Calculated properties

formula & case & method & remark & result \\
\hline
amorphous ternary oxide containing indium and gallium in a mole ratio of 1 to 2 & O atom (bonded to 3 Ga at 1.85 to 2.10 Å), quenched, defect-free, sample ID 7 & LAK on r2SCAN geometries & such values missed their lab check; a learned potential made the glass & C_Q(¹⁷O) 4.41 MHz \\
a-InGaZnO (In:Ga:Zn = 2:1:2) & O atom (bonded to 1 In, 1 Ga and 2 Zn at 1.88 to 2.27 Å), quenched, defect-free, sample ID 5 & r2SCAN with semicore states & such values missed their lab check; a learned potential made the glass; the sign means little, as η is near 1 & C_Q(¹⁷O) -2.58 MHz \\
a-InGaZnO (In:Ga:Zn = 2:3:1) & O atom (bonded to 1 In and 2 Ga; 3.09 Å from the defect) at an O vacancy holding one H (charge +1; as H on metal; the missing O was bonded to 3 In; nearest metals In at 2.0 Å, In at 2.1 Å, In at 2.4 Å, Ga at 3.1 Å and Zn at 3.3 Å) & HSE06 on r2SCAN geometries & such values missed their lab check; a learned potential made the glass & C_Q(¹⁷O) 6.11 MHz \\
a-InGaZnO (In:Ga:Zn = 2:1:3) & O atom (bonded to 3 In and 1 Zn at 1.90 to 2.28 Å), quenched, defect-free, sample ID 3 & LAK on r2SCAN geometries & such values missed their lab check; a learned potential made the glass & C_Q(¹⁷O) 1.48 MHz \\
amorphous ternary oxide containing indium and gallium in a mole ratio of 1 to 1 & O atom (bonded to 2 In and 1 Ga; 3.59 Å from the defect) at an O vacancy (charge +2; the missing O was bonded to 1 In and 2 Ga; nearest metals Ga at 1.9 Å, Ga at 2.1 Å, In at 2.4 Å, In at 3.4 Å and In at 3.6 Å) & HSE06 on r2SCAN geometries & such values missed their lab check; a learned potential made the glass & C_Q(¹⁷O) 5.38 MHz \\
amorphous ternary oxide containing indium and gallium in a mole ratio of 2 to 1 & O atom (bonded to 3 In and 1 Ga at 1.89 to 2.46 Å), quenched, defect-free, sample ID 5 & LAK on r2SCAN geometries & such values missed their lab check; a learned potential made the glass & C_Q(¹⁷O) 1.36 MHz \\
amorphous ternary oxide containing gallium and zinc in a mole ratio of 1 to 5 & O atom (bonded to 4 Zn at 1.94 to 2.16 Å), quenched, defect-free, sample ID 7 & r2SCAN with semicore states & such values missed their lab check; a learned potential made the glass & C_Q(¹⁷O) 2.53 MHz \\
amorphous ternary oxide containing indium and gallium in a mole ratio of 1 to 5 & O atom (neighbours Ga at 1.85 Å (which has 5 O), Ga at 1.86 Å (3 O), Ga at 1.88 Å (5 O); 2.91 Å from the defect) at interstitial H (charge -1; as H on metal; nearest metals Ga at 1.5 Å, Ga at 2.2 Å, Ga at 2.6 Å, Ga at 3.2 Å and Ga at 3.3 Å) & LAK on r2SCAN geometries & such values missed their lab check; a learned potential made the glass; usually not the lowest form at this charge & C_Q(¹⁷O) 4.98 MHz; EFG tensor asymmetry 0.10 \\